Crystal  Symmetry  System  observed  Method  Remark  Result
CuK4RbO2S  P4/mmm  -  -  DFT-PBEsol  -  elastic modulus C33 67.88 GPa; elastic modulus C44 7.21 GPa; Poisson's ratio (Hill) 0.306; vL (polycrystal) 4.110 km s⁻¹; transverse sound velocity vt of the polycrystalline aggregate 2.174 km s⁻¹; θD from elastic constants 242.3 K
InAuSe2  R-3m  -  -  rSCAN  -  calculated smallest valence-to-conduction band gap at the same k-point 0.561 eV
Fe6BSi2  P-62m  -  -  MACE-MPA-0 (machine-learned potential)  -  volume per atom 10.4 Å³/atom
Al5Sb3Se3  Pmm2  -  -  DFT-PBEsol  -  hole effective mass (harmonic mean over directions) 0.264 m0; Voigt–Reuss–Hill shear modulus 18.52 GPa; Young's modulus E in the Hill approximation 47.21 GPa; Poisson's ratio (Hill) 0.274; vL (polycrystal) 3.873 km s⁻¹
La2PdPt  Amm2  -  -  DFT-PBEsol  -  bulk modulus B0 85 GPa
LiNaBF5  C2/c  -  -  DFT-HSE06  -  calculated band gap 9.47 eV
Ga4N2PSb  Cm  -  -  DFT (LDA)  -  average DOS within approximately ±0.2 eV of the Fermi level 0.259 states/eV per atom
Al2Ga2Te3S3  Cm  -  -  SCAN+rVV10  -  excess enthalpy over a mechanical mixture of Cmc21 GaAlS3 and Cmc21 GaAlTe3 51.52 meV atom⁻¹
Ag2SiTe3  C2/c  -  -  DFT-r2SCAN  -  E_form 0.04 eV per atom
CuAgAsO4  I-4  -  -  r2SCAN-L  doubtful: the gap is so narrow that the bands may be inverted  electron band mass 2.13 m0
boron phosphide (BP)  P-6m2  -1% uniaxial strain along [1-100]  unstrained BP (zinc blende, F-43m): band gap = 2.0 eV  HISS  -  calculated band gap 1.27 eV
Zn2Au4YLa5  I4mm  -  -  DFT-HSE06  -  average DOS within approximately ±0.4 eV of the Fermi level 0.658 states/eV per atom
Sn3Ge5  I-42m  -  -  vdW-DF3-opt2  -  E_form 0.15 eV per atom
GaAlMn2LaC  P4mm  -  -  DFT-PBEsol  -  lattice parameter a 3.917 Å; lattice constant c 5.697 Å; volumetric mass density 6.793 g/cm^3; average nearest-neighbour interatomic distance 2.271 Å
SnLa4Ge3  Cm  -3% biaxial strain in the (010) plane  -  DFT-PBEsol  -  lowest q = 0 optical phonon frequency ν_opt (minus sign if imaginary) 62.43 cm-1
CuDyP2  I-4m2  -  -  PET-OMat-S (machine-learned potential)  -  volume per atom 17.7 Å³/atom
ZnGaAlS4  I-4  -  -  HISS  -  calculated band gap 4.70 eV
NiAuTe  F-43m  -  -  DFT-HSE06  -  bulk modulus B0 110 GPa
Rh2PtCuAl4  R-3m  -  -  PBEsol+DMFT  -  largest persistent d-electron local moment in the paramagnet 0.046 Bohr magnetons; highest instantaneous on-site magnetic moment of the d electrons 1.091 Bohr magnetons; mass enhancement factor 1.047
niobium phosphide (NbP)  Pnma  on the lattice of WP  -  PBEsol+DMFT  -  largest persistent d-electron local moment in the paramagnet 0.034 Bohr magnetons; highest instantaneous on-site magnetic moment of the d electrons 1.708 Bohr magnetons; mass enhancement factor 1.076
Pt2PdRh3La3Ca3  C2  -  -  PET-OMat-S (machine-learned potential)  -  E_form -0.75 eV per atom
AlGa5N2P4  P3m1  on the lattice of Ga5AlN2As4  -  DFT-r2SCAN  -  calculated band gap 0.00 eV
cesium hexachlororuthenate (Cs2RuCl6)  Fm-3m  -  -  DFT (LDA)  doubtful: it includes the strain energy of another functional's geometry  E_form -1.45 eV per atom
WSnBaO6  P312  -  -  CHGNet 0.3.0+D3(BJ) (machine-learned potential)  -  Voigt–Reuss–Hill shear modulus 25.13 GPa; Young's modulus E in the Hill approximation 67.58 GPa; elastic modulus C11 142.1 GPa; elastic modulus C12 79.11 GPa; elastic modulus C13 51.94 GPa; elastic modulus C33 68.51 GPa
W2VZr  P4/mmm  on the lattice of NbVW2  -  HSE12  -  average DOS within approximately ±0.2 eV of the Fermi level 0.883 states/eV per atom; mean Fermi velocity ⟨vF⟩ 5.666 10⁵ m/s
TiTa2W  P4/mmm  -  -  MS1  -  volume per atom 17.0 Å³/atom
RbRhO2  R-3m  -  -  DFT-r2SCAN  -  lattice parameter a 3.243 Å; lattice constant c 17.87 Å; volumetric mass density 6.742 g/cm^3; average nearest-neighbour interatomic distance 2.264 Å
ZrTiC2  R-3m  -  -  DFT-PBEsol  -  room-temperature resistivity 15.7 uOhm cm
AlPbAgTe3  Cm  on the lattice of AgCdAlTe3  -  DFT-HSE06  -  calculated smallest valence-to-conduction band gap at the same k-point 1.636 eV
Mo2MgSe4  Fd-3m  -  -  DFT-PBEsol  not the ground state  net spin moment 0.76 μ_B/atom
GaTlSSe  P63mc  +1.2% biaxial strain in the (0001) plane  -  PET-MAD-S 1.6+D3(BJ) (machine-learned potential)  -  lowest q = 0 optical phonon frequency ν_opt (minus sign if imaginary) 18.39 cm-1
beryllium selenide (BeSe)  P42/mnm  -  -  DFT-r2SCAN  -  maximum phonon frequency at Γ (simulation cell) 566.2 cm-1